crystal & symmetry & system & method & remark & result \\
\hline
reaction Ru(acac)3* → Ru(CH3C(O)CHC(CH2)O)(acac)2* + H* on Ru(0001) precovered with 12.6 Si per nm² & - & 1.59 nm² cell, acac: acetylacetonate & harmonic transition-state theory on rev-vdW-DF2 & this method missed its lab check on clean surfaces' barriers; the layer has a lower arrangement that the search missed; the barrier may be far too high, as the path may not begin at the reactant's lowest pose; the surface itself rearranges; the layer rearranges into a lower form than its reference; the search may have missed a lower arrangement of the layer; only an estimate, as no saddle converged; may be too fast, as any rise to the separated fragments isn't counted & log10 of the reaction probability per gas-surface collision at 300 °C -2.6 \\
Nb_6 cluster on the clean TiN(100) surface & - & minimum-energy configuration found, non-reacted with the surface & DFT-PBEsol & the same calculation in r2SCAN+rVV10 missed its lab check; a larger cell may hold a lower, longer shape & energy per atom to break the cluster up completely into isolated adatoms on the surface 2.37 eV; reaction energy for cluster(N) → cluster(N−1) + isolated adatom, all adsorbed 3.53 eV; formation energy per atom with respect to bulk metal 1.36 eV; energy cost of dividing into two surface-bound clusters with 4 and 2 atoms 2.31 eV; energy cost of dividing into two surface-bound clusters with 3 and 3 atoms 4.22 eV \\
benzotriazole adsorbed on bare θ-TaN(0001), ending in Ta & - & non-dissociative adsorption, θ = 1.12 nm⁻² & r2SCAN+rVV10 & this method missed its lab check; the surface is metastable, as it has a lower form & E$_{ads}$ (negative for stable adsorption) -5.56 eV \\
MoO2(C2H5)Br adsorbed on Mo(110) & - & - & r2SCAN+rVV10//rev-vdW-DF2 & the same calculation in rev-vdW-DF2 missed its lab check & formation energy (reference states: Mo(s), HBr(g), CH$_4$(g), H$_2$O(g), H$_2$(g)) -3.58 eV \\
gas-phase dissociation TiCpBr2⁻ → TiBr2 + Cp⁻ & - & - & ωB97M-V//ωB97X-D3(BJ) & not checked against measurements & energy of dissociation at 0 K 3.90 eV \\
reaction CH$_3$NHCH(a) → CH$_3$NHC(a) + H(a) on RhSi(011) in the MnP structure with Si termination (axes b < a < c) & - & - & rev-vdW-DF2 & not checked against measurements & energy change of the surface reaction, each species adsorbed on its own 0.54 eV \\
monoclinic Ga$_2$O$_3$ & - & complex formed by silicon replacing gallium and the gallium vacancy, charge -1, spin 1/2, on the Ga site with 4 O at a mean 1.84 Å and the Ga site with 4 O at a mean 1.84 Å, about Cs symmetry, nucleus: Ga with 6 O at 1.91 to 2.12 Å, 2.01 Å from the atom with the most spin & DD-PBE0 on HSE06 geometries & this charge is never the stable one; the isotropic part lacks core polarization & gallium-69 contact hyperfine constant -78.6 MHz; b(⁶⁹Ga) (axial hf term, A∥ = a + 2b) 0.74 MHz \\
the gas-phase ion-pair formation e⁻ + BClI → BI⁺ + Cl⁻ + e⁻ & - & - & PBE0-D3(BJ)//ωB97X-D3(BJ) & not checked against measurements & thermochemical threshold at 0 K 9.53 eV \\
an O vacancy with added H near the interface of amorphous SiO2 on amorphous InGaZnO4 (model 2) & - & 0.4 Å into the amorphous SiO2 from interface 1 & DFT-HSE06 & one site in one model; a metastable level; this method missed its lab check & ε(0/-1) − E$_{VBM}$, a-InGaZnO$_4$ 2.50 eV \\
single F-for-O substitution in an amorphous oxide with cation composition In:Ga:Zn = 1:3:2 & - & O position, pre-defect bond distances (Å): 1.79 (Ga), 1.94 (Zn), 2.10 (Zn), 2.41 (In) & DFT-r2SCAN & a learned potential made the glass; not checked against measurements; one site in one model; the ion has left its site, so it's more like an interstitial near a neutral vacancy & charge-state transition level (1+/1-) under the CBM -0.54 eV \\
S occupying Ru sites at the coincidence-lattice interface of RuAl(110) against Ti-terminated TiN(111) & - & interfacial solute density of one atom per 1.64 nm², 13:21 surface cells in coincidence at 11.3°, TiN side strained by 1.7% and -1.2% & DFT-PBEsol & the same calculation in r2SCAN missed its lab check; an idealized interface, with no sites tried inside the TiN; the conductor would break within itself first & Rice-Wang ΔW$_{sep}$ per solute, solute retained on the cleaved RuAl surface (< 0 embrittling) -1.20 eV \\
surface step AlH$_2$(N(CH$_3$)$_2$)* → AlH(N(CH$_3$)$_2$)* + H* on the Al-terminated Al$_3$Ta(110) surface & - & - & harmonic transition-state theory on r2SCAN+rVV10//rev-vdW-DF2 & the same calculation in rev-vdW-DF2 missed its lab check on barriers & log10(k$_f$/s⁻¹) at 200 °C 6.2; log10(k$_f$/s⁻¹) at 300 °C 7.6; log10(k$_f$/s⁻¹) at 400 °C 8.6; log10 of the reaction probability per gas-surface collision at 300 °C 0.0 \\
dimerized Ge(100) (2×1) with a monolayer of H, one on each dimer atom & - & C atom (in C9H24HfN3; bonded to 3 H and N; one of 3 alike) of the adsorbed product of the step Ge-H* + Hf(NEtMe)4 → Ge-Hf(NEtMe)3* + HNEtMe, adsorption density 0.78 nm⁻² & r2SCAN ΔSCF on r2SCAN+rVV10 geometries & its lab check passed, but had no case like this; the product may have lower forms & C 1s binding energy (referenced to the vacuum level of the adsorbate-free surface, calibrated to one measured line) 290.15 eV \\
the aqueous cleavage of the Si-Ge bond of SiH2(GeH3)-GeH3 (a cluster model of SiGe) by HO2⁻ (keeping its O-O bond) & - & 3 further explicit waters, etchant at 1 mol/L, associative path & ωB97M-V/SMD//B3LYP-D4 & this method missed its lab check; no saddle was found, so a constrained structure stands in for it & electronic energy ΔE of the second TS (rupture of the Si–Ge bond) measured from the separated reactants -12.9 kJ mol⁻¹ \\
an N dangling bond (backed by two Si) near the interface of Si4O5N2 on Si(001) & - & 4.5 Å into the amorphous Si4O5N2 from interface 2 & DFT-HSE06 & one site in one model & net spin moment, q = 0 1 Bohr magnetons; nearest-neighbour distance of the N atom (N–Si), q = 0 1.73 Å; net atomic charge on the N atom from IAO population analysis, charge state 0 -0.78 e; highest Hirshfeld atomic spin density, on N, q = 0 0.76 Bohr magnetons \\
reactant complex of the gas-phase reaction Ru(tmm)(CO)2 + SiH3NHSiH3 → RuH(N(SiH3)2)(tmm)(CO)2 & - & singlet; second reactant: a molecular model of an imide bridge; surface modeled: silicon nitride; tmm: trimethylenemethane & r2SCAN-D4//ωB97X-D3(BJ) & not checked against measurements & enthalpy minus the summed enthalpies of the isolated reactants, all at 298 K -116.7 kJ mol⁻¹ \\
ALD surface step RhCl(CO)$_2$* + O* → RhCl(CO)* + CO$_2$* on Rh(111) with 9.9 nm⁻² of preadsorbed O & - & supercell area of 1.01 nm² & harmonic transition-state theory on RPBE//rev-vdW-DF2 & the layer rearranges into a higher form than its reference, and a lower one may exist; the search may have missed a lower arrangement of the layer; the barrier may be too low, as DFT didn't follow the whole path; DFT didn't follow the whole path; may be too fast, as any rise to the separated fragments isn't counted & log10 of the forward reaction rate per site in s⁻¹ at unit coverages and 200 °C -0.3; log10 of the forward reaction rate per site in s⁻¹ at unit coverages and 300 °C 2.1; log10 of the forward reaction rate per site in s⁻¹ at unit coverages and 400 °C 3.7 \\
H-covered Si(001)-2×1 & - & reaction Si3H8(g) + H* → Si2H5* + SiH4(g) (exchange with a surface group; the molecule's Si atom gives one of its own H atoms to the leaving group, and takes the surface's) at a surface Si atom, 2.36 nm² cell & r2SCAN+rVV10 & - & minimum possible magnitude of the imaginary frequency at the saddle point 90 cm⁻¹ \\
W & Im-3m & Mg on W's site at the 1/2⟨111⟩ edge dislocation, Burgers vector 1/2⟨111⟩, line along ⟨112⟩, glide plane (110), one defect per 7.7 Å of line & DFT-PBEsol & - & distance between Mg and its closest neighboring atom at the core 2.76 Å; Loewdin partial charge of the magnesium atom at the dislocation core 1.16 e; lowest-energy site to core center distance 1.8 Å; excess Voronoi volume of its most stable site in the clean dislocation core 16.7 % \\
amorphous In-Ga-Zn oxide (In:Ga:Zn = 1:1:4) & - & O atom (bonded to 2 In and 1 Zn; 3.05 Å from the defect) at an O vacancy holding two H (charge 0; as two H on metals; the missing O was bonded to 1 In and 3 Zn; nearest metals Zn at 1.9 Å, Zn at 2.1 Å, Zn at 2.3 Å, In at 2.6 Å and Zn at 3.1 Å) & HSE06 on r2SCAN geometries & such values missed their lab check; a learned potential made the glass & ¹⁷O QCC (C_Q) 5.66 MHz \\
clean NiSi(010) slab (Miller indices referred to the Pnma cell with b shortest) & - & reacted HCl (split into Cl (on Si) and H (on Si)), adsorption density 0.89 nm⁻² & r2SCAN on r2SCAN+rVV10 geometries & the thin slab distorts; the surface is metastable, as it has a lower form; other products may be lower & Φ (with adsorbate) 4.94 eV \\
a-InGaZnO (In:Ga:Zn = 1:1:2) & - & Zn atom (bonded to 4 O; 3.94 Å from the defect) at interstitial H (charge +1; as a hydroxyl; nearest metals Zn at 2.3 Å, Zn at 2.5 Å, Ga at 2.5 Å, In at 2.9 Å and Ga at 3.0 Å) & DFT-r2SCAN & such values missed their lab check; a learned potential made the glass & C_Q (e²qQ/h) of ⁶⁷Zn -8.0 MHz; EFG asymmetry parameter η 0.06 \\
HfO$_2$($\bar{1}$11) (monoclinic, fluorinated, 18.3 F/nm²) & - & one impact of a neutral 25 eV Ar atom, incident along the normal, on a line that passes 1.14 Å from F 1.0 Å above the top and 1.30 Å from Hf 0.5 Å below the top, slab at 0 K & RPBE on r2SCAN geometries & not checked against measurements; one trajectory, not a mean; too near zero to tell its sign & net energy change of the relaxed slab plus any departed species at rest, relative to the pristine slab and the free projectile -0.15 eV \\
InGaZnO$_4$ in the amorphous state & - & O atom (bonded to 2 Ga and 1 Zn; 2.96 Å from the defect) at an O vacancy holding one H (charge -1; as H on metal; the missing O was bonded to 1 Ga and 2 Zn; nearest metals Zn at 1.9 Å, Ga at 2.0 Å, Zn at 2.1 Å, Ga at 2.6 Å and Zn at 2.9 Å) & DFT-r2SCAN & such values missed their lab check; a learned potential made the glass; metals trap two of the electrons, and in HSE06 such forms are almost never as stable as charge +1; includes a lasting rearrangement of the glass & ¹⁷O QCC (C_Q) 4.97 MHz; EFG asymmetry parameter η 0.34 \\